DFT results

CoPt$_2$ intermetallic in I4/mmm, #139, (1 0 0)-oriented surface, slab thickness = 6.7 Å; DFT (r2SCAN); mean nearest-neighbour distance 2.504 Å; separation of the film's two opposite outermost atomic planes 5.271 Å; minimum nearest-neighbour distance 2.393 Å
SrRhZn intermetallic in P4/nmm, #129, (1 0 0)-oriented surface, slab thickness = 6.7 Å; hybrid DFT (HSE06); calculated energy band gap 0.0 eV